Task: estimate the PET-OMAD-S (machine-learned potential) result for Al4GaPAs4 (Cm).
Answer: formation enthalpy -0.4 eV/atom

Task: estimate the SG4 result for CoNiB2 (C2/m).
Answer: average DOS within approximately ±0.4 eV of the Fermi level 0.454 states/eV per atom

Task: estimate the HSE06 result for the (110) surface of Hf4C3N (P4/mmm) (4.6 Å film).
Answer: calculated electronic band gap 0.0 eV

Task: estimate the PBEsol result for Sn2SrSe3 (P-3m1).
Answer: Voigt–Reuss–Hill shear modulus 28.83 GPa, aggregate Young's modulus Y (VRH) 72.99 GPa, second-order elastic constant C11 87.13 GPa, second-order elastic constant C12 26.34 GPa and second-order elastic constant C13 40.84 GPa

Task: estimate the LAK result for neutral interstitial H in PtSrO3 (Cmcm) (supercell size: 30 atoms, reference: pure elements) (remark: doubtful: it includes the strain energy of another functional's geometry).
Answer: defect formation enthalpy ΔHf 0.8 eV

Task: estimate the HSE06 result for a neutral vacancy on the Cs sublattice in VNaCs2I6 (P-3m1) (30-atom host supercell).
Answer: M_tot per cell 5.29 μ_B and maximum local spin moment 2.051 μ_B

Q: What does r2SCAN+rVV10 give for a neutral Al-on-Co antisite defect (site 3 of 3) in Al6Co5Fe (Cmmm) (supercell size: 36 atoms, reference: pure elements)?
A: The defect formation enthalpy ΔHf is 1.7 eV.

Task: estimate the HSE06+D3(BJ) result for a neutral vacancy on the Te sublattice (site 1 of 5) in Sb6STe8 (Cm) (supercell size: 30 atoms, reference: pure elements) (remark: doubtful: it includes the strain energy of another functional's geometry).
Answer: defect formation enthalpy ΔHf 1.9 eV

Q: What does LDA give for a neutral Mg-on-Zn antisite defect in ZnMg5 (R32) (48-atom host supercell) (remark: doubtful)?
A: The average DOS within approximately ±0.4 eV of the Fermi level is 0.344 states/eV per atom.

Task: estimate the PBEsol result for neutral interstitial O in GeSi5 (P-6m2) (48-atom host supercell).
Answer: calculated maximum bandgap in the neighbourhood of the Fermi energy 0.256 eV and calculated HOMO-LUMO gap 0.256 eV

Q: What does r2SCAN give for scheelite-type UGeO4 (remark: doubtful)?
A: The calculated electronic band gap is 0.0 eV.

Task: estimate the r2SCAN result for Ru2NbTa3 (Amm2).
Answer: average distance d_avg from Nb to the 14 nearest atoms 2.966 angstrom

Q: What does r2SCAN+SOC give for a (10-10)-oriented surface of Zr6CN2 (P-31m) (thickness t = 9.8 Å) (remark: doubtful: it includes the strain energy of another functional's geometry)?
A: The γ_surf is 2.0 J/m2.

Q: What does r2SCAN give for the (010) surface of NiAuSn2 (Pmmn) (9.0 Å film)?
A: The γ_surf is 0.8 J/m2.

Q: What does MVS give for α-dicobalt silicide?
A: The average DOS within approximately ±0.4 eV of the Fermi level is 0.821 states/eV per atom, the spin polarisation of the electronic states near the Fermi level is -57.15 % and the maximum local spin moment is 1.099 μ_B.

Q: What does r2SCAN give for an Ir-for-Hf substitution in HfCo2Si2 (I4/mmm) (substitution level 1/5)?
A: The substitutional energy is 3.5 eV.

Task: estimate the TM result for HfCu2Rb2Te4 (C2/m).
Answer: average DOS within approximately ±0.2 eV of the Fermi level 0.112 states/eV per atom

Q: What does HSE06 give for a (010)-oriented surface of Ga3NPSb (Cm) (thickness t = 5.6 Å)?
A: The calculated lowest direct bandgap is 1.416 eV.

Task: estimate the PBEsol result for a (110)-oriented surface of AuPd2Fe (P4/mmm) (thickness t = 7.8 Å).
Answer: nearest-neighbor distance averaged over all atoms 2.595 angstrom, extent of the slab's atomic coordinates along the surface normal 6.086 angstrom and shortest nearest-neighbor distance 2.480 angstrom

Task: estimate the LDA result for the (010) surface of orthorhombic Cu2GeSe3 (Imm2) (11.7 Å film).
Answer: work function Φ 4.8 eV

Task: estimate the HSE06 result for Hf3Ru3Ge2Si (P-62m).
Answer: average DOS within approximately ±0.4 eV of the Fermi level 0.300 states/eV per atom

Q: What does HSE06 give for a Si-for-As substitution in Al4N2PAs (P3m1) (substitution level 1/4)?
A: The average DOS within approximately ±0.4 eV of the Fermi level is 0.058 states/eV per atom.

Q: What does r2SCAN+SOC give for a (11-20)-oriented surface of Ga5Ba (P6/mmm) (thickness t = 9.1 Å) (remark: doubtful: it includes the strain energy of another functional's geometry)?
A: The γ_surf is 0.6 J/m2.

Task: estimate the SCAN result for an In-for-Cd substitution (site 1 of 5) in HgCd5S3Se3 (Cm) (substitution level 1/15) (remark: doubtful: it includes the strain energy of another functional's geometry).
Answer: substitutional energy 0.7 eV

Task: estimate the HISS result for a neutral Zr-on-Pt antisite defect in Pt3Ti2Zr3 (P63/mcm) (32-atom host supercell).
Answer: average DOS within approximately ±0.4 eV of the Fermi level 0.576 states/eV per atom

Task: estimate the HSE06 result for Rh5Nb (Cmmm).
Answer: average DOS within approximately ±0.2 eV of the Fermi level 0.512 states/eV per atom

Q: What does LDA give for a (010)-oriented surface of potassium cyanide (Cc) (thickness t = 10.9 Å)?
A: The CBM depth below vacuum is 1.1 eV.

Q: What does SG4 give for InCs2Cl5 (I4mm)?
A: The B0 is 8 GPa.

Q: What does r2SCAN+SOC give for a vanadium-for-Nb substitution (site 3 of 6) in MoNb6HfN8 (Pmm2) (substitution level 1/12)?
A: The average DOS within approximately ±0.4 eV of the Fermi level is 0.249 states/eV per atom.

Q: What does HSEsol give for a (010)-oriented surface of Cd2BeSeTe2 (Imm2) (thickness t = 6.4 Å)?
A: The ionization potential is 5.4 eV.

Q: What does r2SCAN+rVV10 give for dicobalt germanide (P4/nmm)?
A: The cell volume per atom is 12 Å^3/atom.

Task: estimate the r2SCAN result for Cu substituting for Fe (next to 1 B, 4 Fe, 1 Nb and 4 Ta) in TaNbFe2B2 (Amm2) (1 in 10).
Answer: unit-cell parameter a 3.076 angstrom, cell length b 3.229 angstrom, cell parameter along the c axis 13.89 angstrom, mean dopant–neighbour distance over the 10 closest atoms 2.637 angstrom and relative variation of the volume per atom 0.036 %